| crystal | symmetry | system | theory | total magnetization of the cell [μ_B] | largest atomic spin magnetic moment [μ_B] |
|---|---|---|---|---|---|
| SnC3O8 | C2 | Ga substituting for C (site 1 of 2), 1 in 6 | LDA | 1 | 0.215 |